Simulation summary

1. wurtzite GaN (space group P63mc), Mn on Ga's site, net spin 4 μB at charge 0 and 5 μB at charge -1: HISS (remark: such values missed their lab check) emission width at 0 K (electron capture at charge 0) 0.56 eV, emission width at 0 K (hole capture at charge -1) 0.46 eV
2. CH2CH* dissociation to CH2C* + H* at the (10-15) surface of ruthenium: r²SCAN+rVV10//rev-vdW-DF2 (remark: not checked against measurements) reaction energy (each species adsorbed separately) -0.69 eV
3. wurtzite cadmium selenide (space group #186), Ag at the Cd position (AgCd), at the chemical-potential limit giving the lowest formation energy, Δμ(Ag) = -0.16 eV, Δμ(Cd) = -1.4 eV (elemental references): r²SCAN+rVV10 with HSE06 band edges (remark: not checked against measurements) formation energy with Fermi level at valence band top (charge -1) 1.50 eV, formation energy with Fermi level in mid gap 0.71 eV
4. zinc oxide, Ag at the Zn position (AgZn), overall spin moment 1 μB when the defect charge is 0, 0 μB when it is -1: DFT-HSE06 mass-weighted displacement ΔQ between the charge states (0/-1) 1.90 amu^½ Å, largest displacement of an atom between the charge states (0/-1) 0.17 Å
5. aqueous cleavage of the Sb-O bond of Sb(OH)2-OSb(OH)2 (a cluster model of the native oxide of a III-V compound of Sb) by H3PO4, associative attack at 1 molar etchant, with 3 more water molecules included explicitly: LC-ωPBE-D3(BJ)/SMD//B3LYP-D4 (remark: this method missed its lab check) Gibbs energy barrier at 25 °C (largest rise from the reactants or any minimum reached first) 18.9 kJ/mol, log10 of the Eyring rate per bond in s⁻¹ (25 °C, 1 mol/L of etchant) 9.5
6. amorphous oxide with a metal composition of In:Ga:Zn = 1:3:6, O atom (bonded to 2 Ga and 1 Zn; 3.76 Å from the defect) at interstitial H (charge -1; as a hydroxyl; nearest metals Zn at 2.5 Å, Zn at 2.6 Å, Zn at 2.7 Å, Ga at 2.8 Å and Ga at 2.8 Å): LAK on r²SCAN geometries (remark: such values missed their lab check; a learned potential made the glass; metals trap two of the electrons, and in HSE06 such forms are almost never as stable as charge +1) quadrupole coupling C_Q of ¹⁷O 5.34 MHz
7. substitutional Pt at a lattice site 2.2 Å below the stepped Rh(211) surface: BEEF-vdW on rescaled rev-vdW-DF2 geometries (remark: the same calculation in rev-vdW-DF2 missed its lab check on pure metals) substitution energy (Pt taken from solid Pt, Rh returned to solid Rh) -0.03 eV, segregation energy (from the like site 4.5 Å deep, negative if this site is favored) 0.01 eV
8. 4H-silicon carbide, interstitial H atom (H_{i}), overall spin moment 0 μB when the defect charge is +1, 1 μB when it is 0: DFT-r2SCAN (remark: a lower electronic state was found; one charge is never the lowest (negative U); such values missed their lab check) relaxation energy (charge +1, from the geometry of charge 0) 2.34 eV
9. isolated neutral Cl–Cr diatomic system, lowest electronic state found, classical scattering, repulsive part of the potential, vs. center-of-mass energy: scalar-relativistic PBE0 (remark: not checked against measurements) momentum-transfer cross section (at 100 eV) 3.15 Å², momentum-transfer cross section (at 300 eV) 1.86 Å², momentum-transfer cross section (at 1000 eV) 0.920 Å², momentum-transfer cross section (at 3000 eV) 0.421 Å²
10. NH2/NH-terminated amorphous Si3N4 (4.3 NH2/nm², 4.3 NH/nm²), reaction N-H* + MoCl5 → N-MoCl4* + HCl at a full inhibitor layer of 2,2,6,6-tetramethyl-3,5-heptanedione (enol) (bound by Hthd + NH2* → C11H19O2* + NH3; 1.7 per nm²), less one molecule per cell,, in-plane cell area 1.16 nm²: rev-vdW-DF2//r²SCAN+rVV10 (remark: not checked against measurements; its edge-sharing tetrahedra may be unusually reactive; one patch of a glass that a learned potential made; the reference layer relaxed to a lower form; the slab has a lower form) reaction energy (from the separated reactants to the adsorbed products) -1.09 eV, reaction energy (from the separated reactants to the separated products) -0.15 eV
11. BPSG (Si28B6P4O75 model, Si:B:P = 14:3:2), reaction B-O + HF → B-F + H-O of one molecule with one B-O bond, one site selected for a low-lying product, d(B–O) = 1.35 Å, ∠B–O–Si = 134°, attacked B with 3 O neighbors, leaving O with 1 B and 1 Si: rev-vdW-DF2 on r²SCAN+rVV10 geometries (remark: barely checked against measurements; the glass is a bond-switching model; probably about 0.2 eV too low, to judge by coupled cluster on molecules; the attacked bond doesn't fully break) transition-state energy (relative to the free gas and the empty glass) 0.71 eV, activation barrier (from the molecule's lowest state beside the bond) 1.08 eV
12. a-TiO2 (4.1 OH/nm²), reaction MoCl5 → MoCl4* + Cl* at a full inhibitor layer of butylphosphonic acid (bound by BuPO3H2 + OH* → PC4H10O3* + H2O; 3.4 per nm²), in-plane cell area 1.46 nm²: HSE06-D3(BJ)//r²SCAN+rVV10 (remark: not checked against measurements; a product has no bond to the surface, and might desorb; a surface atom is drawn up, over an unknown barrier; one patch of a glass that a learned potential made) reaction energy (from the separated reactants to the adsorbed products) -1.22 eV